{"compound": "Al4P3As", "space_group": "P3m1", "system": "(11-20) surface, 3.9 Å film", "method": "DFT (PBEsol)", "electron affinity χ [eV]": 3.83}
{"compound": "TiS₂I₂", "space_group": "P1̄, #2", "system": "nanosheet, 1 layer", "method": "HSE06+D3", "electron affinity χ [eV]": 4.63}